Calculated properties

With HISS, we obtain for a neutral missing copper atom (VCu) in Li5CuO4 (space group C2/m) (40 atoms per supercell) (remark: doubtful) a calculated largest Eg near the Fermi energy of 1.409 eV.
Calculations on WV2O5N (space group Cm) (intermediate pair configuration) with OFR2 yield an electronic density of states near the Fermi level (within about 0.4 eV) of 0.315 states/eV per atom, a spin polarization near the Fermi level of 93.46 %, a M_tot per cell of 6 Bohr magnetons and a maximum spin magnetic moment on a single atom of 1.681 Bohr magnetons.
With r2SCAN, we obtain for a neutral Pd vacancy in Sr2PtPd3 (space group R-3m) (24-atom cell) an electronic density of states near the Fermi level (within about 0.4 eV) of 0.397 states/eV per atom.
With HISS, we obtain for Ac2SiBr2 (space group P-3m1) a calculated lowest direct band-gap energy E_dir of 1.013 eV.
Calculations on RuCoNi2 (11-20) (space group P-6m2) (film 6.4 angstroms in thickness) with PBEsol yield an average distance from each atom to its closest neighbor of 2.394 angstrom, a film thickness measured between the outermost atomic centers of 5.021 angstrom and a minimum interatomic distance of 2.312 angstrom.
With r2SCAN, we obtain for CaNiPN (space group P4/nmm) an electronic density of states near the Fermi level (within about 0.2 eV) of 0.378 states/eV per atom.
With HSE06, we obtain for MnSn2 (space group I4/mcm) a maximum spin magnetic moment on a single atom of 3.772 Bohr magnetons. When it is measured, the ordered moment is 2.33 μB (for Mn).
With r2SCAN, we obtain for substitutional germanium on the phosphorus site (GeP) in HfP2S6 (space group Fdd2) (substituted fraction x = 1/8) a lattice parameter a of 8.002 angstrom, a lattice parameter b of 11.56 angstrom, a c lattice constant of 21.79 angstrom, an average bond length at the dopant site (4 nearest neighbors) of 2.243 angstrom and a lattice volume change on a per-atom basis of 0.975 %.
Calculations on Al3B3As4Sb2 (space group P3m1) with PBEsol yield a formation enthalpy of 0.14 eV atom⁻¹.
Calculations on TiCu2 (space group P63/mmc) with EAM (force field) yield a lowest optical phonon frequency at Γ (imaginary shown as negative) of 63.11 cm^-1.
Calculations on perovskite BiRhO3 (001) (film 5.3 angstroms in thickness) with MACE-MPA-0 (machine-learned potential) yield a surface energy σ of 0.72 J/m2.
Calculations on Ba2Au4Ga3Sn (space group C222) with HISS yield an electronic density of states near the Fermi level (within about 0.4 eV) of 0.379 states/eV per atom.
Calculations on substitutional cadmium on the gallium site (CdGa) in In3GaN2As2 (space group Amm2) (substituted fraction x = 1/4) with r²SCAN+SOC yield an electronic density of states near the Fermi level (within about 0.4 eV) of 0.181 states/eV per atom.
Calculations on substitutional germanium on the tin site (GeSn) (6-fold site) in Sn3F8 (space group P2_1/c) (substituted fraction x = 1/12) with r²SCAN+rVV10 yield a lattice parameter a of 5.032 angstrom, a lattice parameter b of 5.244 angstrom, a c lattice constant of 13.30 angstrom, an average bond length at the dopant site (6 nearest neighbors) of 1.809 angstrom and a lattice volume change on a per-atom basis of -1.409 %.
With PBEsol, we obtain for substitutional aluminum on the lead site (AlPb) in beta-PbO2 (space group P4_2/mnm) (substituted fraction x = 1/8) a substitution energy E_sub of -3.21 eV.
With PBEsol, we obtain for CoCu2Al (010) (space group C2/m) (film 5.4 angstroms in thickness) a net spin moment of 0.25 Bohr magnetons per atom.
Calculations on Fe2PdMn6 (space group C2/m) with PBEsol (remark: not the ground state; doubtful) yield a mean separation ⟨d⟩ between manganese and its 12 closest neighbors of 2.486 angstrom.
With PBEsol, we obtain for Ta4GaSe4S4 (space group F-43m) a cell volume per atom of 20.6 Å^3/atom.
Calculations on RbNa2H3 (010) (space group Immm) (film 9.5 angstroms in thickness) with r2SCAN yield an ionization energy of 4.23 eV.
Calculations on Zn substituting for Al (site 1 of 3) in Ni4AuAl3 (space group P4/mmm) (1 in 12) with LDA (remark: doubtful: it includes the strain energy of another functional's geometry) yield a substitution energy E_sub of 0.81 eV.
Calculations on Mg2ScSn3 (010) (space group Cmmm) (film 7.1 angstroms in thickness) with r2SCAN yield a surface energy σ of 0.44 J/m2.
Calculations on NiCuZnAl (110) (space group F-43m) (film 4.1 angstroms in thickness) with LDA yield a work function φ of 4.47 eV.
Calculations on WO2 (110) (space group Fm-3m) (film 6.9 angstroms in thickness) with PBEsol yield an electronic density of states near the Fermi level (within about 0.2 eV) of 0.649 states/eV per atom.
With rev-vdW-DF2, we obtain for Pt3Pd2 (110) (space group I4/mmm) (film 5.8 angstroms in thickness) (remark: doubtful: it includes the strain energy of another functional's geometry) a surface energy σ of 2.14 J/m2.